compound, symmetry, method, volume [A^3/atom]
Cs3CrF5, P4/mbm, r2SCAN meta-GGA, 21.9